Computed values

We ran r²SCAN on YCd2NbO6 [R3, rhombohedral] and found that its formation energy from the elements is -2.51 eV per atom.

When NaLiZrSe3 [C2/m, monoclinic] (-0.8% isotropic strain within the (001) plane) is calculated with PET-MAD-S 1.6 (machine-learned potential), the lowest optical phonon frequency at Γ (imaginary shown as negative) is 57.75 cm^-1.

We ran HSE on Al5PAsSb3 [Imm2, orthorhombic] and found that its computed lowest direct band-gap energy E_dir is 1.581 eV.

We ran HSE on BaAu2AgZn2 [P-3m1, trigonal] and found that its D(E) averaged from about 0.2 eV below to about 0.2 eV above EF is 0.321 states/eV per atom.

When In2AlGaTe2Se2 [P1, triclinic] is calculated with HSE, the average nearest-neighbor distance around Te (CN = 2) is 2.630 Å.

We ran r2SCAN0 on Mg3HgSe4 [P-43m] (+1.6% biaxial strain in the (111) plane) and found that its computed VBM–CBM gap is 3.00 eV.

When NbAl2C2 [R-3m, rhombohedral] is calculated with PET-OMAD-S (machine-learned potential), the formation energy from the elements is -0.19 eV per atom.

When InAlAsBi [P2221, orthorhombic] is calculated with LDA, the lowest optical phonon frequency at Γ (imaginary shown as negative) is 26.89 cm^-1.

When LaBiIn2O6 [Imm2, orthorhombic] is calculated with SCAN (remark: doubtful: it includes the strain energy of another functional's geometry), the formation energy from the elements is -2.15 eV per atom.

We ran rev-vdW-DF2 on HfSn3Zr4N2 [Fmmm] (on the lattice of HfTi3Zr4N2) (remark: doubtful) and found that its D(E) averaged from about 0.2 eV below to about 0.2 eV above EF is 0.509 states/eV per atom.

When Ga2Al2P3As [P3m1] is calculated with PBEsol+D3, the computed lowest direct band-gap energy E_dir is 1.171 eV.

We ran LDA on Sr2AuZn [Amm2, orthorhombic] and found that its D(E) averaged from about 0.2 eV below to about 0.2 eV above EF is 0.610 states/eV per atom and its ⟨vF⟩ is 4.367 10⁵ m/s.

When PtAgGa6 [P-6m2, hexagonal] is calculated with HSE, the atomic volume is 17.6 Å^3/atom.

When BaSrLaRuO6 [R3, rhombohedral] (+3% axial strain in the [11-20] direction) is calculated with r2SCAN+rVV10 (remark: not the ground state), the net magnetization is 0.30 Bohr magnetons per atom.

We ran HSE on CaPd2Sn [P4/mmm] and found that its formation energy from the elements is -0.79 eV per atom.

When Ge2ScSbSe5 [R3m] is calculated with HSE12+SOC (remark: doubtful: the gap is so narrow that the bands may be crossed or inverted), the computed VBM–CBM gap is 0.10 eV.

We ran r²SCAN on PbSn3Te2Se2 [Cmmm, orthorhombic] and found that its atomic volume is 30.5 Å^3/atom.

When AuPd2Sn2Sb [R-3m, rhombohedral] is calculated with r2SCAN+SOC (remark: doubtful), the D(E) averaged from about 0.2 eV below to about 0.2 eV above EF is 0.423 states/eV per atom.

When YCuOS [P4/nmm, tetragonal] is calculated with LDA+U, the computed VBM–CBM gap is 2.13 eV.

We ran GGA-PBEsol on BeGeSb2 [I-42d] and found that its formation energy from the elements is 0.06 eV per atom.

We ran GGA-PBEsol on Sc4SbTe4 [C2/m, monoclinic] (-2% axial strain in the [001] direction) and found that its atomic volume is 26.3 Å^3/atom.

We ran GGA-PBEsol on HfSi6C2Ge5 [R3m] and found that its elastic constant C33 is 187.6 GPa, its elastic constant C44 is 31.29 GPa, its isotropic Poisson ratio (VRH) is 0.314, its polycrystalline longitudinal elastic wave velocity vl is 5.659 km/s, its isotropic aggregate VS is 2.945 km/s and its elastic-constant Debye temperature TD is 370.2 K.

We ran r2SCAN+rVV10 on Sn2AlNbO6 [Pmm2, orthorhombic] (remark: doubtful) and found that its CBM effective mass is 0.96 m_0.

We ran HSE on Mg3Lu [Fm-3m, cubic] and found that its D(E) averaged from about 0.2 eV below to about 0.2 eV above EF is 0.396 states/eV per atom and its ⟨vF⟩ is 8.662 10⁵ m/s.

When Ga2B4As3Sb3 [P3m1] is calculated with r²SCAN, the formation energy from the elements is 0.07 eV per atom.

When NbMo2Al9 [Fmmm, orthorhombic] is calculated with vdW-DF2, the formation energy from the elements is -0.33 eV per atom.

We ran r2SCAN+SOC on LaRh3Al2 [P6/mmm, hexagonal] and found that its atomic volume is 17.4 Å^3/atom.

We ran rev-vdW-DF2 on Rb3TlCl4 [I4/mmm, tetragonal] (+1.5% isotropic strain within the (100) plane) and found that its E(ε) − E(0) is 2.266 meV per atom and its direction-averaged in-plane stress σip (positive for tension) is 0.652 GPa.

When ScAg5 [P-62m, hexagonal] is calculated with GGA-PBEsol (remark: without LO-TO splitting), the highest optical phonon frequency at Γ is 212 cm^-1.

We ran SevenNet-l3i5 (machine-learned potential) on RuPdP [F-43m, cubic] and found that its polycrystalline longitudinal elastic wave velocity vl is 5.803 km/s, its isotropic aggregate VS is 2.203 km/s and its elastic-constant Debye temperature TD is 302.9 K.

When Heusler MnFe2Si (+1.2% [110]/[001] shear strain) is calculated with optB86b-vdW, the computed VBM–CBM gap is 0.00 eV.

We ran GGA-PBEsol on NaLiAg2Sr2S4 [Cm, monoclinic] and found that its CBM effective mass is 0.21 m_0.